Calculated properties

DFT-LDA predicts that the (110) LaOH surface [F-43m, #216] (7.9 Å thin film) (remark: doubtful: it includes the strain energy of another functional's geometry) has a surface energy per unit area of 0.93 J/m².
vdW-DF2 predicts that the (11-20) surface of Sc4Au2AgGa [R-3m] (4.7 Å film) (remark: doubtful: it includes the strain energy of another functional's geometry) has a surface energy per unit area of 0.91 J/m².
DFT-LDA predicts that a (100) slab of CoAl3 intermetallic [P42/mnm, #136] (15.5 Å thin film) (remark: doubtful: it includes the strain energy of another functional's geometry) has a surface energy per unit area of 2.19 J/m².
optB88-vdW gives the (110) surface of Ti2NbRh3 [P4/mmm] (6.2 Å film) (remark: doubtful: it includes the strain energy of another functional's geometry) a surface energy per unit area of 2.11 J/m².